DFT results

Q: What does DFT (PBEsol) give for the band of the bend of OH bonded to Si (mixed with the Si-O stretch of OH bonded to Si; one mode per cell) at the reacting site before the step O-H* + (O)2HfCl2* → (O)3HfCl* + HCl (earlier: HfCl4 binds at O-H and loses Cl as HCl, then the grafted group loses Cl as HCl to another O-H) on a-SiO2 (4.1 OH/nm²) (A_cell = 1.5 nm²) (remark: not checked against measurements; one small patch, and a learned potential made the glass)?
A: The absolute IR intensity A per cell (E-field perpendicular to the surface) is 22 km/mol.